First-principles data

Compound	Case	Theory	Remark	Ionisation energy change ΔIE from the bare film (bulk band-edge reference, two-face average) [eV]
a free-standing (101) film of 5 cation layers cut from tetragonal (P42/nmc) Hf0.5Zr0.5O2	indexed on a 3.6 × 3.6 × 5.2 Å cell, Hf and Zr in alternate planes, with 1 NH3 taken up on each face per 45 Å² cell	r2SCAN+rVV10	not checked against measurements; the bare film is only metastable; it may have no barrier to the lower form; sensitive to the arrangement of H; only metastable	-1.44